Calculated properties

- Mn-Pt-Cu compound MnPt6Cu (Fm-3m): r²SCAN ρ 18.20 g/cc, cohesive energy per atom 5.46 eV/atom
- CaCuTeI (P3m1): r²SCAN ρ 4.96 g/cc, E_compound − E_competing phases 77 meV per atom, cohesive energy per atom 3.50 eV/atom